DFT results

| compound | space group | functional | remark | result |
|---|---|---|---|---|
| GaZn4Ge | Pmmm, orthorhombic | PBEsol | - | cell volume per atom 15.6 Å3/atom |
| Ta2HfN | P4/nmm, tetragonal | PBEsol | - | D(E) averaged from about 0.2 eV below to about 0.2 eV above EF 0.636 states/eV per atom; Voigt–Reuss–Hill shear modulus 86.46 GPa; isotropic Young's modulus in the Voigt–Reuss–Hill (VRH) scheme 230.3 GPa; C11 301.8 GPa; C12 192.3 GPa; C13 175.0 GPa |
| Ba3NF3 | Pm-3m, cubic | r2SCAN | without LO-TO splitting | highest Γ-point phonon frequency 180 cm^-1 |
| InCuZnZr | F-43m, cubic | PET-MAD-S 1.6 (machine-learned potential) | - | min. optical phonon freq. at Γ (imag. as negative) 133.2 cm^-1 |